First-principles data

crystal, space group, case, method, result
In2 N4 Sc1 Y1, P2/m, biaxially strained by +2.4% in the (001) plane, LDA, energy difference ΔE with respect to the unstrained lattice 17.49 meV per atom; average in-plane stress (tensile positive) 9.051 GPa
AlB2-type TiB₂, P6/mmm, uniaxial strain ∥ [11-20]: -0.75%, CHGNet 0.3.0 (machine-learned potential), energy difference ΔE with respect to the unstrained lattice 0.285 meV per atom; axial stress under uniaxial loading (tensile positive) -1.258 GPa